Co4PtTi [F-43m] was studied in r2SCAN meta-GGA, where its wavelength of the reflectance dip equals 450 nm and its reflectivity at the bottom of the spectral dip equals 53 %. Within r2SCAN meta-GGA, Ba2Au6ZnAl [R-3m] is found to have a wavelength of the reflectance dip of 570 nm and a reflectivity at the bottom of the spectral dip of 53 %.